First-principles data

compound; space group; functional; remark; formation energy per atom [eV per atom]
Ni3CoFe; Cmcm, No. 63; BEEF-vdW; doubtful: it includes the strain energy of another functional's geometry; 0.0
BaCaIrZn6; P3m1; OFR2; doubtful: it includes the strain energy of another functional's geometry; -0.2